Computed values

## Ge, C interstitial (C_i), total magnetization (μB): 0 for q = 0, 1 for q = -1
DD-r2SCAN results
remark: the spin is unsure
generalised configuration coordinate offset ΔQ between the 0 and -1 charge states: 8.97 amu^½ Å
largest atom displacement on changing charge state, 0/-1: 0.67 Å

## gaseous Mn(CO)2, name: dicarbonylmanganese
binary-encounter-Bethe (BEB) theory on Hartree-Fock orbitals with an ωB97M-V threshold results
remark: not checked against measurements; Hartree-Fock's electronic state may differ from DFT's
total EI cross section (8 eV): 0.386 Å²
total EI cross section (10 eV): 0.928 Å²
total EI cross section (12 eV): 1.38 Å²
total EI cross section (15 eV): 1.92 Å²
total EI cross section (20 eV): 3.30 Å²
total EI cross section (30 eV): 5.87 Å²

## amorphous phase of InGaZnO4 (270 K/ps quench), O atom (neighbours Ga at 1.84 Å (which has 4 O), Ga at 1.86 Å (4 O), Zn at 2.06 Å (4 O); 3.56 Å from the defect) at an O vacancy holding one H (charge -1; as H on metal; the missing O was bonded to 2 In, 1 Ga and 1 Zn; nearest metals Ga at 1.8 Å, Zn at 1.9 Å, In at 2.3 Å, In at 3.5 Å and In at 3.6 Å)
r2SCAN results
remark: such values missed their lab check; a learned potential made the glass; metals trap two of the electrons, and in HSE06 such forms are almost never as stable as charge +1; includes a lasting rearrangement of the glass
oxygen-17 quadrupolar coupling C_Q: 4.20 MHz
asymmetry ηQ of the quadrupole coupling tensor: 0.57

## As(OEt)3 adsorbed on α-cristobalite SiO2(101) with 4.9 single silanols per nm², molecular adsorption, coverage 0.61 nm⁻²
r2SCAN+rVV10 results
slab deformation energy: 0.39 eV
adsorbate preparation energy: 0.13 eV
ΔE_int of the deformed adsorbate and slab: -1.69 eV
nonlocal correlation contribution to the adsorption energy (dispersion): -0.48 eV

## [MoOF4(HF)] = [MoOF5]⁻ + H⁺ in aqueous solution
r2SCAN-D4/SMD//B3LYP-D4 with no outer waters and a literature proton hydration energy results
remark: the same calculation in ωB97M-V/SMD missed its lab check; the method's mean absolute error on like measurements is 4.0 log units
acid ionization constant (pK_a) at 25 °C: -12.6

## gas-phase reaction Cd(NEt2)2 → Cd(NEt2) + NEt2
CCSD(T)//PBE0-D3(BJ) results
remark: not checked against measurements; a large T1 diagnostic; the program warned about an electronic state
enthalpy of bond dissociation at 298 K: 257.0 kJ/mol

## gaseous TaOI2, name: diiodooxotantalum
B2GP-PLYP-D3(BJ)//ωB97X-D3(BJ) results
remark: not checked against measurements; probably a little low, as the bonds to iodine come out too short
E(neutral) − E(anion) with both at the neutral equilibrium geometry: 1.79 eV

## elementary step SiBrI* + * → SiI* + Br* on TaSi2(10-12) with Si termination
r2SCAN+rVV10//rev-vdW-DF2 results
remark: not checked against measurements
ΔE_rxn (species adsorbed separately): -0.94 eV

## amorphous In-Ga-Zn oxide (In:Ga:Zn = 4:2:3), 12 non-hydroxyl O atoms (those within 4 Å of the defect) at interstitial H (charge +1; as a hydroxyl; nearest metals Zn at 2.3 Å, In at 2.4 Å, Ga at 2.5 Å, Zn at 2.7 Å and In at 3.0 Å)
r2SCAN results
remark: not checked against measurements; a learned potential made the glass; includes a lasting rearrangement of the glass; without the cell's charged background, about 0.2 eV higher per unit of positive charge
average initial-state O 1s core-level binding energy shift relative to the same atoms in the defect-free structure: 0.00 eV

## non-crystalline Ta2O5 with 4.7 surface OH groups per square nanometer, reaction O-H* + HfCl4 → O-HfCl3* + HCl at a full inhibitor layer of acetylacetone (enol) (bound by Hacac + OH* → C5H7O2* + H2O; 3.1 per nm²), less one molecule per cell,, 1.27 nm² supercell, gas pressure 10 Pa
transition-state theory on r2SCAN+rVV10 results
remark: not checked against measurements; from a constrained structure, not a true saddle; one patch of a glass that a learned potential made; the slab has a lower form; with estimated vibrations
log10 of the site-normalised net rate (s⁻¹) at 150 °C, parallel reactions not considered: 2.6
log10 of the site-normalised net rate (s⁻¹) at 250 °C, parallel reactions not considered: 4.0
log10 of the site-normalised net rate (s⁻¹) at 350 °C, parallel reactions not considered: 4.1

## initially clean Cu(110) after adsorption of 5.6 I atoms per nm², reaction 1/2 I2(g) → I(surface), 0.72 nm² slab cell
r2SCAN+rVV10 results
remark: this method missed its lab check
mean reaction energy between zero coverage and this coverage: -2.27 eV
ΔEr averaged over the coverage interval starting at 2.8 nm⁻² and ending at this coverage: -2.23 eV

## gaseous HfCl3(OH), name: trichloro(hydroxo)hafnium
binary-encounter-Bethe (BEB) theory on Hartree-Fock orbitals with an ωB97M-V threshold results
remark: not checked against measurements; Hartree-Fock's electronic state may differ from DFT's
maximum total EI cross section: 14.0 Å²
electron energy at the peak of the ionisation cross section: 76 eV

## Si adlayer on the Ru(10-15) surface, slab cell with a surface area of 1.35 nm²
RPBE//rev-vdW-DF2 results
remark: the surface itself rearranges; at best metastable in rev-vdW-DF2
adsorbate formation energy averaged over the layer, 17.7 nm⁻², with chemical potentials set by SiH4(g) and H2(g): -0.72 eV

## the reaction CH* → C* + H* on Rh(111) precovered with 6.0 I per nm², 1.01 nm² cell
rev-vdW-DF2 results
remark: not checked against measurements
ΔE_rxn (species adsorbed separately): 0.70 eV

## non-crystalline In-Zn oxide of metal composition In:Zn = 1:2, In atom (bonded to 5 O and 1 H; to 6 O without the defect; 2.05 Å from the defect) at an O vacancy holding one H (charge +1; as H on metal; the missing O was bonded to 3 In and 1 Zn; nearest metals Zn at 2.1 Å, In at 2.1 Å, In at 2.6 Å, In at 3.1 Å and In at 3.2 Å)
LAK on r2SCAN geometries results
remark: such values missed their lab check, which had only other elements; a learned potential made the glass
¹¹⁵In quadrupolar coupling constant C_Q: -268 MHz

## MoH2(cyclo[CCHCHCHCH])Cp adsorbed on Mo(321)
RPBE//rev-vdW-DF2 results
remark: the same calculation in rev-vdW-DF2 missed its lab check; some starts fell apart, so it may be short-lived
formation energy w.r.t. Mo(s) + CH4(g) + H2(g): 10.72 eV

## contact between (111)-oriented fcc Cu and (010)-oriented MnP-type PtSi, stack given from the bottom upwards, 24:4 matched surface cells, coherency strain up to 1.2%, azimuthal misorientation 8° between successive crystals' close-packed rows
PBEsol + Landauer transport results
remark: the same calculation in r2SCAN missed its lab check on sharp joins of pure metals; an idealized interface
areal resistance: 1.18 fΩ m²
R̄ (incident from bottom Cu): 67.9 %
mean interface reflection probability for electrons from the upper PtSi: 16.4 %
Landauer conductance per unit cross-sectional area: 0.3578 ×10¹⁵ S/m²

## rutile GeO2 [P4_2/mnm], Ge vacancy defect (VGe), charge 0, spin 1, about Cs symmetry, nucleus: O with 1 O at 1.23 Å, part of the defect and with the most spin
r2SCAN on HSE06 geometries results
remark: a lower, rearranged state exists; the state is in doubt; the ground state is unsure
CQ(¹⁷O): -8.64 MHz
N↑ − N↓ in the atom's Voronoi cell: 1.147 electrons

## beta-Si3N4, complex of an O dopant on a N site and the O interstitial (O_N–O_i), S = 1/2 center of charge 0 and roughly Cs symmetry, on the N site coordinated by 3 Si at 1.73 Å on average
HSE06 results
N↑ − N↓ summed over all N atoms: 0.36 electrons
N↑ − N↓ summed over all O atoms: 0.65 electrons
N↑ − N↓ summed over all Si atoms: -0.01 electrons

## N(Al)3 dangling-bond defect near the Al0.25Ga0.75N(0001)/Al2O3 interface, 1.3 Å into the Al0.25Ga0.75N from its (000-1) nitrogen-face interface with Al2O3 (interface 2)
HSE06 results
remark: one site in one model; this method failed its lab check on Si and SiC; includes rebonding
ET,vert(+1→0) − EV(Al0.25Ga0.75N): 1.90 eV
lattice relaxation energy following the vertical +1 → 0 transition: 1.23 eV
mass-weighted structural difference between the equilibrium geometries in charge states +1 and 0: 4.2 amu^½ Å

## LaF3(0001), ligand transfer F* + Si(CH3)4 → CH3* + SiF(CH3)3, which hands CH3 to a top La atom (originally bonded to 9 F), 1.33 nm² slab cell
RPBE//r2SCAN+rVV10 results
remark: r2SCAN+rVV10 missed its lab check on barriers; other bonds change too
backward barrier from the adsorbed product state: 0.64 eV

## O3* on Ir(111) at an acac precoverage of 1.9 nm⁻², 1.61 nm² cell, acac: acetylacetonate
rev-vdW-DF2 results
remark: an adsorbed state may be short-lived; it may split as it lands
adsorbate net charge from Bader charge analysis: -0.89 e
change in surface work function after adsorption: 0.18 eV
upper end of the adsorbate's harmonic vibrational spectrum: 716 cm^-1

## non-polar orthorhombic (Pbcn) HfO2 with La on 3.12% of the cation sites and Nb on 3.12% of the cation sites, stress-free, one quasi-random Hf30LaNbO64 cell
LDA results
remark: not checked against measurements
pseudocubic short-axis length: 4.919 Å
intermediate-length cell edge in the pseudocubic setting: 5.139 Å
maximum pseudocubic lattice parameter: 5.599 Å

## Li–Cd pair (neutral atoms, isolated), lowest state found, positive when the dipole vector (− to +) points toward Cd
scalar-relativistic r2SCAN results
dipole moment μ at an interatomic distance of 0.1 Å: 0.24 D
dipole moment μ at an interatomic distance of 0.125 Å: 0.27 D
dipole moment μ at an interatomic distance of 0.15 Å: 0.27 D
dipole moment μ at an interatomic distance of 0.2 Å: 0.30 D
dipole moment μ at an interatomic distance of 0.25 Å: -0.94 D
dipole moment μ at an interatomic distance of 0.3 Å: -1.05 D

## normal spinel MgAl2O4, Be dopant on an Al site (BeAl)
HSE06 results
remark: a lower state may be missing; the host's gap may be too narrow; not checked against measurements
(0/1+) thermodynamic transition level above the valence band edge: 0.99 eV
(0/1+) thermodynamic transition level below the conduction band edge: 6.19 eV
(1-/0) thermodynamic transition level above the valence band edge: 1.42 eV
(1-/0) thermodynamic transition level below the conduction band edge: 5.77 eV

## elementary step Al(CH3)ClI* + * → Al(CH3)Cl* + I* on Al3Ti(110) with Al termination
harmonic transition-state theory on rev-vdW-DF2 results
remark: this method missed its lab check on barriers
200 °C forward rate constant, log10(k/s⁻¹): 12.0
300 °C forward rate constant, log10(k/s⁻¹): 12.0
400 °C forward rate constant, log10(k/s⁻¹): 12.1
log10 of the reverse reaction rate per site in s⁻¹ at unit coverages and 300 °C: 12.1
log₁₀ of the surface reaction probability per collision from the gas phase at 300 °C: 0.0

## a vacancy of Sn in free-standing monolayer SnS (puckered)
r2SCAN+rVV10 results
remark: one charge is never the lowest in HSE06 (negative U); such values missed their lab check
(2-/1-) thermodynamic transition level above the valence band edge: 0.82 eV
(2-/1-) thermodynamic transition level below the conduction band edge: 1.05 eV
charge-state transition energy E(-1/-2) on the absolute vacuum scale: -4.13 eV

## dissociative ionization of gaseous Ti(SH)3 to Ti(SH)2⁺ + SH + 2e⁻ by electron impact
r2SCAN-D4//ωB97X-D3(BJ) results
remark: not checked against measurements
thermodynamic threshold (T = 0 K): 10.88 eV

## Ga1 P1, F dopant on a P site (FP), charge state +2, off-center F, free-carrier scattering neglected, defect concentration 1×10²⁰ cm⁻³
PBEsol (partly with r2SCAN force constants) + T-matrix and Boltzmann transport results
remark: the same calculation in r2SCAN missed its lab check on dopants that give free carriers; the defect's scattering is probably a little low
average inverse relaxation time for phonon-defect scattering at 0.5 THz (force-constant change ΔK only): 0.099 ns⁻¹
average inverse relaxation time for phonon-defect scattering at 1 THz (force-constant change ΔK only): 2.2 ns⁻¹
average inverse relaxation time for phonon-defect scattering at 1.5 THz (force-constant change ΔK only): 24 ns⁻¹
average inverse relaxation time for phonon-defect scattering at 2 THz (force-constant change ΔK only): 110 ns⁻¹
average inverse relaxation time for phonon-defect scattering at 3 THz (force-constant change ΔK only): 71 ns⁻¹

## a-In–Ga–Zn–O with cation ratio In:Ga:Zn = 1:1:2, Zn atom (bonded to 5 O at 1.90 to 2.19 Å), defect-free, melt-quenched sample 4
LAK on r2SCAN geometries results
remark: such values missed their lab check; a learned potential made the glass
⁶⁷Zn NMR quadrupolar coupling parameter C_Q: -24.0 MHz

## clean, dimerized Si0.5Ge0.5(100) with p(2x2) dimer buckling, O atom (bonded to C, and to Si of the surface) of intact adsorbed acetic acid, at a coverage of 0.82/nm²
r2SCAN+rVV10 results
remark: one random arrangement of the alloy
bonded O–C distance: 1.26 Å
adsorbate–surface O–Si bond length: 1.81 Å
height above the topmost non-hydrogen atom of the adsorbate-free surface: 0.9 Å

## organosilicate glass (SiCOH) with CH3/Si = 1 (Si22C22O33H66 model), reaction Si-CH3 + HCl → Si-Cl + CH4 of one molecule with one Si-CH3 bond, at the saddle point for cleavage of one 1.84 Å bond selected for a low-lying TS, attacked Si coordinated to 3 O and 1 C, departing C to 3 H and 1 Si at 111°, 111° and 112° relative to that bond
r2SCAN+rVV10 results
remark: the glass is a bond-switching model
Bader charge on Si at the site of attack: 3.15 e
Bader effective charge of the departing C atom: -0.43 e
Bader charge of the molecule-derived Cl: -0.72 e
Bader effective charge of the H atom that undergoes transfer: 0.06 e